Within PBE, LiBC5 in Amm2 is found to have a formation energy of -0.24 eV/atom. monoclinic CoCu in C2/m was studied in PBE, where its formation energy equals 0.15 eV/atom. orthorhombic MoSi6W2 in C222 was studied in PBEsol (remark: doubtful: it includes the strain energy of another functional's geometry), where its formation energy equals -0.42 eV/atom. Within SevenNet-l3i5+D3(BJ) (machine-learned potential), cubic ReSTe in F-43m is found to have a formation energy of -0.46 eV/atom. rhombohedral CsH6KO6Sn in R3 was studied in r2SCAN+D3(BJ) (remark: doubtful: it includes the strain energy of another functional's geometry), where its formation energy equals -1.45 eV/atom. A two-dimensional (2D) nanosheet of monoclinic Nb2PdS3Se3 in Cm (thickness 1 layer) was studied in rev-vdW-DF2, where its formation energy equals -0.78 eV/atom. cubic ordered LiZnSb0.25P0.75 in P-43m was studied in PET-MAD-S 1.6 (machine-learned potential), where its formation energy equals -0.58 eV/atom. A two-dimensional (2D) nanosheet of monoclinic ordered Sn0.5Ge0.5Bi2Te4 in Cm (thickness 1 layer) was studied in PBE+D3(BJ), where its formation energy equals -0.14 eV/atom. Within rVV10, alpha-tin(II) sulfide is found to have a formation energy of -0.62 eV/atom. Experimentally, SnS (Pnma) has a formation enthalpy of -100 kJ/mol (298 K). trigonal Na4O6SeTe in P3 was studied in PBEsol, where its formation energy equals -1.43 eV/atom. HfSnSe3Te in Cm was studied in PBE+D3(BJ), where its formation energy equals -0.72 eV/atom. monoclinic ordered In0.625Al0.125Ga0.25P0.375Sb0.625 in Pm was studied in PBEsol, where its formation energy equals -0.10 eV/atom. Within LDA, rhombohedral AlGaO3 in R3c is found to have a formation energy of -2.81 eV/atom. monoclinic AsB2N in Cm was studied in PBE, where its formation energy equals -0.05 eV/atom. Al2AsSb in R3m was studied in revTPSS (remark: doubtful: it includes the strain energy of another functional's geometry), where its formation energy equals -0.22 eV/atom. Within PBE, tetragonal BiHfPt in I4mm is found to have a formation energy of -0.50 eV/atom.